{"formula": "Au(111) with a terrace Cl coverage of 3.4 nm⁻²", "case": "etch step *AuCl2 + *Cl → AuCl3(g) (the Au is an adatom, and takes Cl from the terrace), 1.16 nm² surface cell", "xc": "transition-state theory on RPBE//r2SCAN+rVV10", "remark": "not checked against measurements; the products lie above the transition state; the saddle may be that of another motion", "log10 of the rate constant for crossing the barrier from the initial state, in s⁻¹, at 25 °C": -0.8, "log10 of the rate constant for crossing the barrier from the initial state, in s⁻¹, at 250 °C": 4.7, "log10 of the rate constant for crossing the barrier from the initial state, in s⁻¹, at 600 °C": 7.6}
{"formula": "W(110) with a terrace Cl coverage of 3.5 nm⁻²", "case": "etch step *WO + *Cl → WOCl(g) (the W is an adatom, and takes Cl from the terrace), 1.13 nm² surface cell", "xc": "transition-state theory on r2SCAN+rVV10", "remark": "not checked against measurements; the products lie above the transition state", "log10(k/s⁻¹) for barrier crossing at 25 °C": 3.3, "log10(k/s⁻¹) for barrier crossing at 250 °C": 7.4, "log10(k/s⁻¹) for barrier crossing at 600 °C": 9.6}
{"formula": "Si(110) surface with each topmost Si atom bonded to one H atom", "case": "etch step (*Si)(*SiH)2SiF + HF(g) + HF(g) → (*Si)(*SiH)SiF2 + *SiH2 + HF(g) (HF breaking the Si-Si chain bond, with a second HF as the proton's relay), 1.25 nm² surface cell", "xc": "transition-state theory on rev-vdW-DF2//r2SCAN+rVV10", "remark": "r2SCAN+rVV10 missed its lab check on barriers; a lower path may exist", "log₁₀[k(25 °C)/s⁻¹] for reaction from the adsorbed complex": -18.4, "log₁₀[k(250 °C)/s⁻¹] for reaction from the adsorbed complex": -5.7, "log₁₀[k(600 °C)/s⁻¹] for reaction from the adsorbed complex": 1.1}
{"formula": "otherwise clean Ge(001)-2×1", "case": "reaction SiH2Cl* → SiH2* + Cl* (decomposition of an adsorbed fragment; the group's Cl moves to a surface Ge atom that is bonded to its site, and its Si atom bonds to a surface Ge atom that is bonded to its site) at neighbouring atoms of two dimers in one row (Ge-SiH2Cl and Ge-Cl), 2.56 nm² cell", "xc": "transition-state theory on r2SCAN+rVV10", "remark": "this method missed its lab check on barriers", "log10(k/s⁻¹) at 300 °C": 6.4, "log10(k/s⁻¹) at 400 °C": 7.3, "log10(k/s⁻¹) at 500 °C": 8.0}
{"formula": "GaAs(110), with one OH on each top Ga and one H on each top As", "case": "etch step *Ga + *OH + HF(g) + H2O(g) → *Ga-F + H2O(g) + H2O(g) (HF turning OH into H2O, with H2O as the proton's relay), 1.35 nm² cell", "xc": "transition-state theory on RPBE//r2SCAN+rVV10", "remark": "not checked against measurements; the products lie above the transition state; the surface is metastable, as it has a lower form", "log10 of the rate coefficient in s⁻¹ for crossing the activation barrier from the adsorbed state, 25 °C": 7.1, "log10 of the rate coefficient in s⁻¹ for crossing the activation barrier from the adsorbed state, 250 °C": 9.2, "log10 of the rate coefficient in s⁻¹ for crossing the activation barrier from the adsorbed state, 600 °C": 10.3}
{"formula": "hydroxylated α-Al2O3(1-102), with 4.1 terminal OH and 4.1 bridging OH per nm²", "case": "reaction O-H* + HfCl4 → O-HfCl3* + HCl (first ligand exchange), 1.22 nm² cell", "xc": "transition-state theory on rev-vdW-DF2//r2SCAN+rVV10", "remark": "r2SCAN+rVV10 missed its lab check on barriers; the products lie above the transition state", "log k (base 10, s⁻¹) relative to an intermediate as the starting state, T = 100 °C": -5.4, "log k (base 10, s⁻¹) relative to an intermediate as the starting state, T = 200 °C": -1.3, "log k (base 10, s⁻¹) relative to an intermediate as the starting state, T = 300 °C": 1.4, "log k (base 10, s⁻¹) relative to an intermediate as the starting state, T = 400 °C": 3.3}
{"formula": "hydroxylated α-cristobalite SiO2(101) with 4.9 single silanols per nm²", "case": "reaction O-SiMe2(NMe2)* + NH2 → O-SiMe(NMe2)(CH2)* + NH3 (hydrogen abstraction by a radical; following O-H* + SiMe2(NMe2)2 → O-SiMe2(NMe2)* + HNMe2; the grafted Si is bonded to one O of the surface), 1.63 nm² surface cell", "xc": "transition-state theory on r2SCAN+rVV10", "remark": "not checked against measurements; depends on whether the radical takes a hydrogen bond", "lg(k/s⁻¹), adsorbed state → TS, at 300 °C": 9.6}
{"formula": "H/Si(001)-(2×1)", "case": "reaction Si2H6(g) + H* → Si2H5* + H2(g) (exchange with a surface group; the molecule's Si atom gives one of its own H atoms to the leaving group, and takes the surface's) at a surface Ge atom next to Ge, 2.36 nm² surface cell", "xc": "transition-state theory on ωB97M-V//r2SCAN+rVV10", "remark": "not checked against measurements", "lg(k/s⁻¹), adsorbed state → TS, at 800 °C": 3.3, "lg(k/s⁻¹), adsorbed state → TS, at 1000 °C": 5.0}
{"formula": "AlN(10-10), with one NH2 on each top Al and one H on each top N", "case": "reaction N-H* + ZrCp(NMe2)3 → N-Zr(C5H5)(NMe2)2* + HNMe2 (first ligand exchange), 0.93 nm² cell", "xc": "transition-state theory on HSE06-D3(BJ)//r2SCAN+rVV10", "remark": "r2SCAN+rVV10 missed its lab check on barriers", "lg(k/s⁻¹), adsorbed state → TS, at 100 °C": 0.6, "lg(k/s⁻¹), adsorbed state → TS, at 200 °C": 3.0, "lg(k/s⁻¹), adsorbed state → TS, at 300 °C": 4.7, "lg(k/s⁻¹), adsorbed state → TS, at 400 °C": 5.8}
{"formula": "2×1-reconstructed clean Ge(001)", "case": "reaction Ga (adatom) + Ge (top layer) → Ga (top layer) + Ge (adatom) (an adatom's exchange into the top layer), 2.56 nm² surface cell", "xc": "transition-state theory on HSE06-D3(BJ)//r2SCAN+rVV10", "remark": "not checked against measurements", "log10(k/s⁻¹) at 300 °C": 4.7, "log10(k/s⁻¹) at 400 °C": 5.9, "log10(k/s⁻¹) at 500 °C": 6.8}
{"formula": "otherwise clean Ge(001)-2×1", "case": "reaction H* + Cl* → HCl(g) (recombinative desorption) at neighbouring atoms of two dimers in one row (Ge-H and Sn-Cl), 2.56 nm² cell", "xc": "transition-state theory on rev-vdW-DF2//r2SCAN+rVV10", "remark": "r2SCAN+rVV10 missed its lab check on barriers; the products lie above the transition state; the saddle may be that of another motion", "log10(k/s⁻¹) at 300 °C": 4.1, "log10(k/s⁻¹) at 400 °C": 5.6, "log10(k/s⁻¹) at 500 °C": 6.7}
{"formula": "amorphous Si3N4 with 4.3 NH2 and 4.3 NH per nm²", "case": "etch step (*N)3SiF + HF(g) + H2O(g) → (*N)2SiF2 + *NH + H2O(g) (HF breaking the Si-N back bond, with H2O as the proton's relay), starting geometry around one Si atom: Si-F bond of 1.59 Å, Si-N bonds of 1.73, 1.76 and 1.78 Å, in a cell of 1.16 nm²", "xc": "transition-state theory on RPBE//r2SCAN+rVV10", "remark": "r2SCAN+rVV10 missed its lab check on barriers; its edge-sharing tetrahedra may be unusually reactive; one patch of a glass that a learned potential made; one site of one small amorphous model; the surface is metastable, as it has a lower form", "log10 of the rate coefficient in s⁻¹ for crossing the activation barrier from the adsorbed state, 25 °C": -9.7, "log10 of the rate coefficient in s⁻¹ for crossing the activation barrier from the adsorbed state, 250 °C": 0.1, "log10 of the rate coefficient in s⁻¹ for crossing the activation barrier from the adsorbed state, 600 °C": 5.3}
{"formula": "H-covered Si(001)-2×1", "case": "reaction H* + H* → H2(g) (recombinative desorption) at the two atoms of one dimer (Si-H and C-H), 2.36 nm² cell", "xc": "transition-state theory on rev-vdW-DF2//r2SCAN+rVV10", "remark": "r2SCAN+rVV10 missed its lab check on barriers", "log10(k/s⁻¹) at 400 °C": -7.4, "log10(k/s⁻¹) at 600 °C": -2.6, "log10(k/s⁻¹) at 800 °C": 0.4, "log10(k/s⁻¹) at 1000 °C": 2.5}
{"formula": "otherwise clean Si0.75Ge0.25(001)-2×1, strained to the lattice of Si (−1.0%)", "case": "reaction Cl* + H* → HCl(g) (recombinative desorption) at neighbouring atoms of two dimers in one row (Ge-Cl and Ge-H), 2.36 nm² cell", "xc": "transition-state theory on rev-vdW-DF2//r2SCAN+rVV10", "remark": "r2SCAN+rVV10 missed its lab check on barriers; one random arrangement of the alloy; the products lie above the transition state; the saddle may be that of another motion", "log10(k/s⁻¹) at 400 °C": 5.5, "log10(k/s⁻¹) at 600 °C": 7.6, "log10(k/s⁻¹) at 800 °C": 8.9, "log10(k/s⁻¹) at 1000 °C": 9.8}
{"formula": "H-covered Si(001)-2×1, with one As atom just under the site", "case": "reaction H* + H* → H2(g) (recombinative desorption) at neighbouring atoms of two dimers in one row (Si-H and Si-H), 2.36 nm² cell", "xc": "transition-state theory on rev-vdW-DF2//r2SCAN+rVV10", "remark": "r2SCAN+rVV10 missed its lab check on barriers", "log10(k/s⁻¹) at 400 °C": 2.8, "log10(k/s⁻¹) at 600 °C": 5.2, "log10(k/s⁻¹) at 800 °C": 6.8, "log10(k/s⁻¹) at 1000 °C": 7.8}
{"formula": "Si(001)-(2×1) with no spectator adsorbates around the reaction site", "case": "reaction Cl* + H* → HCl(g) (recombinative desorption) at neighbouring atoms of two dimers in one row (Si-Cl and Sn-H), 2.36 nm² surface cell", "xc": "transition-state theory on rev-vdW-DF2//r2SCAN+rVV10", "remark": "r2SCAN+rVV10 missed its lab check on barriers; a state with two lone dangling bonds may have a lower, spin-polarized form; the saddle may be that of another motion", "log10(k/s⁻¹) at 400 °C": 3.5, "log10(k/s⁻¹) at 600 °C": 5.9, "log10(k/s⁻¹) at 800 °C": 7.4, "log10(k/s⁻¹) at 1000 °C": 8.5}
{"formula": "Nb(110) with a terrace F coverage of 7.3 nm⁻²", "case": "etch step *NbOF2 + *F → NbOF3(g) (the Nb is an adatom, and takes F from the terrace), 1.23 nm² surface cell", "xc": "transition-state theory on RPBE//r2SCAN+rVV10", "remark": "not checked against measurements; a higher saddle may lie on the way; the products lie above the transition state", "log10(k/s⁻¹) for barrier crossing at 25 °C": 6.9, "log10(k/s⁻¹) for barrier crossing at 250 °C": 9.3, "log10(k/s⁻¹) for barrier crossing at 600 °C": 10.5}
{"formula": "amorphous InGaZnO4 with 6.9 OH groups per square nanometer", "case": "reaction O-SnBr3* + H2O → O-SnBr2(OH)* + HBr (co-reactant's ligand exchange; following O-H* + SnBr4 → O-SnBr3* + HBr; the grafted Sn is bonded to two O of the surface), 1.16 nm² surface cell", "xc": "transition-state theory on HSE06-D3(BJ)//r2SCAN+rVV10", "remark": "r2SCAN+rVV10 missed its lab check on barriers; a lower path may exist; one patch of a glass that a learned potential made; the barrier may be largely the molecule's release from another site; the products lie above the transition state; the saddle may be that of another motion", "lg(k/s⁻¹), adsorbed state → TS, at 400 °C": 1.8}
{"formula": "Pt(111) with a terrace Cl coverage of 3.7 nm⁻²", "case": "etch step *PtCl + *Cl → PtCl2(g) (the Pt is an adatom, and takes Cl from the terrace), 1.07 nm² surface cell", "xc": "transition-state theory on r2SCAN+rVV10", "remark": "not checked against measurements; a higher saddle may lie on the way; its electronic state is in doubt; the products lie above the transition state; the saddle may be that of another motion", "log10(k/s⁻¹) for barrier crossing at 25 °C": 10.2, "log10(k/s⁻¹) for barrier crossing at 250 °C": 11.3, "log10(k/s⁻¹) for barrier crossing at 600 °C": 11.8}
{"formula": "(0001) surface of GaN, hydrogen-terminated away from the reaction site", "case": "reaction CH3* + H* → CH4(g) (recombinative desorption) at two neighbouring top atoms (Sc-CH3 and Ga-H), 75% H coverage of the top-layer atoms, lateral cell area 1.05 nm²", "xc": "transition-state theory on ωB97M-V//r2SCAN+rVV10", "remark": "r2SCAN+rVV10 missed its lab check on barriers", "log10(k/s⁻¹) at 700 °C": 3.8, "log10(k/s⁻¹) at 900 °C": 5.4, "log10(k/s⁻¹) at 1100 °C": 6.5}
{"formula": "bare TiN(100) surface", "case": "reaction HfCl4 → HfCl3* + Cl* (dissociative adsorption), 1.16 nm² surface cell", "xc": "transition-state theory on rev-vdW-DF2//r2SCAN+rVV10", "remark": "r2SCAN+rVV10 missed its lab check on barriers; its electronic state is in doubt", "lg(k/s⁻¹), adsorbed state → TS, at 100 °C": -7.1, "lg(k/s⁻¹), adsorbed state → TS, at 200 °C": -2.8, "lg(k/s⁻¹), adsorbed state → TS, at 300 °C": 0.0, "lg(k/s⁻¹), adsorbed state → TS, at 400 °C": 2.0}
{"formula": "clean InAs(110)", "case": "reaction P (adatom) + As (top layer) → P (top layer) + As (adatom) (an adatom's exchange into the top layer), 1.57 nm² cell", "xc": "transition-state theory on r2SCAN+rVV10", "remark": "not checked against measurements; a lower path may exist", "log10(k/s⁻¹) at 400 °C": 8.5, "log10(k/s⁻¹) at 550 °C": 9.2, "log10(k/s⁻¹) at 700 °C": 9.7}
{"formula": "hydroxylated h-La2O3(0001) with 10.0 OH/nm²", "case": "reaction O-H* + Hf(NMe2)4 → O-Hf(NMe2)3* + HNMe2 (first ligand exchange), 1.20 nm² surface cell", "xc": "transition-state theory on HSE06-D3(BJ)//r2SCAN+rVV10", "remark": "r2SCAN+rVV10 missed its lab check on barriers; the products lie above the transition state", "lg(k/s⁻¹), adsorbed state → TS, at 100 °C": 8.8, "lg(k/s⁻¹), adsorbed state → TS, at 200 °C": 9.6, "lg(k/s⁻¹), adsorbed state → TS, at 300 °C": 10.0, "lg(k/s⁻¹), adsorbed state → TS, at 400 °C": 10.4}
{"formula": "m-HfO2(-111) surface with mixed hydroxylation, 2.3 bridging and 2.3 terminal OH per nm²", "case": "reaction O-H* + Si(nPr)Cl3 → O-Si(nPr)Cl2* + HCl (first ligand exchange), 1.31 nm² surface cell", "xc": "transition-state theory on rev-vdW-DF2//r2SCAN+rVV10", "remark": "r2SCAN+rVV10 missed its lab check on barriers; a lower path may exist", "log10(k/s⁻¹) from the start of the reaction path at 100 °C": 6.4, "log10(k/s⁻¹) from the start of the reaction path at 200 °C": 7.7, "log10(k/s⁻¹) from the start of the reaction path at 300 °C": 8.5, "log10(k/s⁻¹) from the start of the reaction path at 400 °C": 9.0}